Simulation summary

Calculations on a (001)-oriented freestanding β-Ga2O3 (C2/m) film 6 cation layers thick (hkl for a 12.2 × 3.0 × 5.8 Å cell, 2×1 in-plane cell, +2 H2O per face per 37 Å²) with r2SCAN+rVV10 (remark: not checked against measurements) yield an energy relative to the bulk β (C2/m) phase and free H2O at 0 K of -21.7 meV per cation.